Calculations on the formation of PtHCl2F(CO) from PtCl2(CO) and HF by gas-phase oxidative addition with CCSD(T)//ωB97X-D3(BJ) (remark: the same calculation in ωB97M-V missed its lab check on transition metals' reaction enthalpies; a species has a lower, rearranged form) yield a reaction enthalpy at 298 K of 62.9 kJ/mol. Calculations on a Zn atom (bonded to 3 O and 1 H; to 4 O without the defect; 1.74 Å from the defect) at an O vacancy holding one H (charge +1; as H on metal; the missing O was bonded to 1 Ga and 3 Zn; nearest metals Zn at 1.7 Å, Zn at 2.1 Å, Ga at 2.7 Å, Zn at 2.7 Å and Ga at 3.5 Å) in amorphous 1:3:6 indium-gallium-zinc oxide with LAK on r2SCAN geometries (remark: such values missed their lab check; a learned potential made the glass) yield a quadrupole coupling C_Q of ⁶⁷Zn of -16.0 MHz. Calculations on InMe3 adsorbed on Cu(100), with half a layer of Cl in fourfold hollows (c(2×2)) (undissociated, 0.99 molecules/nm²) with vdW-DF2 (remark: not checked against measurements; the slab relaxes otherwise than in r2SCAN+rVV10) yield an adsorption energy (negative if bound) of -0.61 eV. Calculations on SiH3CH3 on Ni/Si-terminated NiSi(111) with preadsorbed Cp (1.9 nm⁻²) (slab cell with a surface area of 1.54 nm²) with rev-vdW-DF2 (remark: this method missed its lab check on clean surfaces; an adsorbed state may be short-lived) yield an adsorption energy (negative if bound) of -0.37 eV.